Computed values

Q: What does DFT (PBEsol) give for a (110)-oriented NbAs surface (space group No. 109)?
A: The E_vac − EF is 4.0 eV.

Task: estimate the r2SCAN meta-GGA result for a (011)-oriented SrPdGa3 surface (space group No. 63).
Answer: E_vac − EF 3.8 eV